Simulation summary

| formula | symmetry | case | method | result | lab value |
|---|---|---|---|---|---|
| Pt3GaTe2 | P6_3/mmc, #194 | (0001) slab | DFT-r2SCAN | surface energy 0.10 J/m2 | - |
| OsPtSi | Pnma | (001) surface | DFT-r2SCAN | work function 4.93 eV | - |
| NbOCl2F | Cmcm, #63 | - | r2SCAN+rVV10 | density 3.02 g/cm³; energy above competing phases -1 meV/atom; cohesive energy 5.04 eV/atom | - |
| HgCd2F6 | P-3m1, #164 | - | DFT-HSE06 | theoretical least direct gap 3.97 eV | - |
| inverse spinel Mg2SnO4 | Imma | - | DFT-r2SCAN | net magnetic moment 0.00 μB/atom | - |
| double perovskite Cs2LiLuCl6 | - | - | r2SCAN+rVV10 | hole self-trapping energy 0.75 eV; depth of the self-trapped hole's level 2.55 eV | - |
| BaThO3 | Pnma | (001) surface | r2SCAN+rVV10 | surface energy 1.01 J/m2 | - |
| Sr2MnFeO6 | Fm-3m, #225 | - | r2SCAN+U | volume 11.4 Å³/atom | - |
| Ba2RhTaO6 | Fm-3m | - | DFT-r2SCAN | energy above competing phases 17 meV/atom | - |
| cubic AlN | F-43m, #216 | (110) slab | r2SCAN+rVV10 | ionization energy 5.85 eV | AlN (P63mc): ionisation energy 9.5 eV (air-exposed epitaxial film, unchanged after sputter and anneal, synchrotron ARUPS) |
| Mg2Zn5Ge4TeO18 | P3, #143 | - | DFT-r2SCAN | formation energy -1.84 eV/atom | - |
| Li3Mg2SbTe2 | P63mc | - | DFT-r2SCAN | density 3.49 g/cm³; energy above competing phases 9 meV/atom; cohesive energy 2.87 eV/atom | - |